rock-salt LaSe (Fm3̄m, No. 225), at 6 GPa
functional: PBE
density of electronic states g(E) within roughly 0.2 eV on either side of the Fermi level: 0.576 states/eV per atom
average Fermi velocity: 7.027 10⁵ m/s

ordered GaSe₀.₈₇₅S₀.₁₂₅ (Pm, No. 6)
functional: r²SCAN+D3(BJ)
effective mass of electrons: 0.21 m_0

HfMoSi (Pnma, No. 62)
functional: PBEsol
distance from Si to its farthest first-shell neighbor: 2.879 angstrom

RuNiAl₂ (P4/mmm, No. 123), -3% biaxial strain in the (001) plane
functional: PBE
remark: without LO-TO splitting
highest-frequency Γ mode without LO–TO splitting: 359 1/cm

Ge2SbInO5 (P3m1)
functional: rev-vdW-DF2
density of electronic states g(E) within roughly 0.2 eV on either side of the Fermi level: 0.322 states/eV per atom

ScInAlN₃ (P3m1, No. 156), +5.4% shear strain between [1-100] and [0001]
functional: HSEsol
computed lowest direct band-gap energy E_dir: 2.506 eV

ordered Ba₀.₅Sr₀.₅ZrO₃ (R3m, No. 160)
functional: LDA
effective mass of electrons: 0.56 m_0

ordered In₀.₇₅Ga₀.₂₅N (Pm, No. 6), -0.75% biaxial strain in the (001) plane
functional: LDA
E(ε) − E(0): 1.512 meV atom⁻¹
average in-plane stress (tensile positive): -1.990 GPa